First-principles data

At the HSE06 level, Lu on the Hf site next to Ti on the Hf site (Lu_Hf–Ti_Hf) in monoclinic hafnium oxide (charge 0, spin 1/2, about C1 symmetry, nucleus: O with 3 Hf at 2.04 to 2.18 Å, 2.74 Å from the atom with the most spin) shows a principal component of A(¹⁷O) with the smallest absolute value of -0.67 MHz, a ¹⁷O principal hyperfine coupling constant (middle by magnitude) of -1.07 MHz, a largest-magnitude principal value of the ¹⁷O hyperfine tensor of -23.5 MHz and a core spin-polarisation contribution to A_iso(¹⁷O) of 6.27 MHz.
At the HSE06 level, Mn on the Hf site (Mn_Hf) in hafnium silicate (HfSiO₄) in I4₁/amd, No. 141 (charge -1, spin 2, about C2v symmetry, nucleus: O with 1 Si at 1.63 Å, 1 Mn at 2.10 Å and 1 Hf at 2.21 Å, 2.1 Å from the atom with the most spin, mean of 2 alike) shows a principal component of A(¹⁷O) with the smallest absolute value of -6.88 MHz, a ¹⁷O principal hyperfine coupling constant (middle by magnitude) of -8.03 MHz, a largest-magnitude principal value of the ¹⁷O hyperfine tensor of -9.37 MHz and a core spin-polarisation contribution to A_iso(¹⁷O) of 0.20 MHz.
At the HSE06 level, Ge on the Zr site next to Y on the Zr site (Ge_Zr–Y_Zr) in monoclinic zirconia in P2₁/c, No. 14 (charge 0, spin 1/2, about C1 symmetry, nucleus: O with 3 Zr at 2.12 to 2.18 Å and 1 O at 2.20 Å, with the most spin) (remark: a lower, rearranged state exists) shows a principal component of A(¹⁷O) with the smallest absolute value of 20.8 MHz, a ¹⁷O principal hyperfine coupling constant (middle by magnitude) of 21.0 MHz, a largest-magnitude principal value of the ¹⁷O hyperfine tensor of -235 MHz and a core spin-polarisation contribution to A_iso(¹⁷O) of 73.3 MHz.
At the HSE06 level, Al on the Si site next to Sn on the Si site (Al_Si–Sn_Si) in alpha-quartz silica in P3₂21, No. 154 (charge +1, spin 1, about C1 symmetry, nucleus: O with 1 Al at 1.81 Å and 1 Sn at 2.05 Å, with the most spin) (remark: HSE06, which gave the structure, may spread the hole too far) shows a principal component of A(¹⁷O) with the smallest absolute value of 40.2 MHz, a ¹⁷O principal hyperfine coupling constant (middle by magnitude) of 43.0 MHz, a largest-magnitude principal value of the ¹⁷O hyperfine tensor of -153 MHz and a core spin-polarisation contribution to A_iso(¹⁷O) of 55.2 MHz.
At the HSE06 level, Mg on Al's site next to Y on Al's site in α-Al2O3 in R-3c (charge +1, spin 1, about C1 symmetry, nucleus: O with 3 Al at 1.89 to 1.95 Å, 1 O at 2.16 Å and 1 Mg at 2.41 Å, 2.76 Å from the atom with the most spin) shows a principal component of A(¹⁷O) with the smallest absolute value of 17.8 MHz, a ¹⁷O principal hyperfine coupling constant (middle by magnitude) of 20.1 MHz, a largest-magnitude principal value of the ¹⁷O hyperfine tensor of -128 MHz and a core spin-polarisation contribution to A_iso(¹⁷O) of 41.9 MHz.
At the HSE06 level, F on the O site next to Li on the Ga site (F_O–Li_Ga) in β-gallium oxide (charge +2, spin 3/2, on the Ga site with 4 O at a mean 1.84 Å and the O site with 4 Ga at a mean 2.01 Å, about Cs symmetry, nucleus: O with 1 Li at 1.89 Å and 2 Ga at 1.89 to 2.02 Å, 2.99 Å from the atom with the most spin, mean of 2 alike) (remark: the ground state is unsure) shows a principal component of A(¹⁷O) with the smallest absolute value of 21.4 MHz, a ¹⁷O principal hyperfine coupling constant (middle by magnitude) of 21.8 MHz, a largest-magnitude principal value of the ¹⁷O hyperfine tensor of -104 MHz and a core spin-polarisation contribution to A_iso(¹⁷O) of 35.8 MHz.